SrCaNI in R3m, no. 160, neutral vacant strontium site (Vac_Sr), calculated in a cell of 28 atoms by DFT-PBEsol -> net spin moment of the cell 2 μB, largest spin moment on one atom 0.490 μB
OII-HfO2, calcium-for-hafnium substitution (Ca_Hf), site fraction 1/16 by DFT-HSE06 -> net spin moment of the cell 2 μB
LaMn2SiN in Cmcm, no. 63, iron-for-manganese substitution (Fe_Mn), site fraction 1/12 by HSE03 (remark: not the ground state) -> net spin moment of the cell 37.65 μB, largest spin moment on one atom 3.110 μB
Rb2CdSbH in P21/m, no. 11, indium-for-cadmium substitution (In_Cd), site fraction 1/6 by DFT-r2SCAN -> net spin moment of the cell 1 μB, largest spin moment on one atom 0.058 μB
rhombohedral perovskite LaAlO3, vanadium-for-lanthanum substitution, site fraction 1/8 by DFT-PBEsol -> net spin moment of the cell 2 μB, largest spin moment on one atom 1.571 μB
2H-WTe2 in P63/mmc, Ni substituting for W, 1 in 8 by DFT-HSE06 (remark: doubtful) -> net spin moment of the cell 0.500 μB, largest spin moment on one atom 0.589 μB
Rb2PdF2Cl2 in Cmmm, no. 65, neutral native chlorine interstitial (Cl_i), calculated in a cell of 28 atoms by vdW-DF2 -> net spin moment of the cell 1 μB, largest spin moment on one atom 0.271 μB
Ba2Se3 in I41md, no. 109, arsenic-for-selenium substitution (As_Se) (5-fold site), site fraction 1/18 by SOGGA -> net spin moment of the cell 1 μB, largest spin moment on one atom 0.250 μB